DFT results

Crystal	Space group	Method	Debye temperature from elastic constants [K]
tetragonal WCu2In	P4/mmm	DFT-HSE06	317.8
orthorhombic Y2Ru2Ga	Immm	HISS	298.2
orthorhombic MoAl2	Cmcm	DFT-PBEsol	579.0
MgHgTe2	I-42d	DFT-HSE06	161.4